α-cristobalite SiO2(101) with 4.9 single silanols per nm², surface O atom (bonded to Si, and to Mo of the adsorbate; level with the adsorbate-free surface's top heavy atom) beside the adsorbed product of the step O-MoOCl3* + H → O-MoOCl2* + HCl (earlier: MoOCl4 binds at O-H and loses Cl as HCl), coverage 0.61 per nm² by r²SCAN on r²SCAN+rVV10 geometries (remark: the product may have lower forms) => ground-state QTAIM charge of O -1.37 e, q_Bader(O) with the core hole (hole charge included) -0.81 e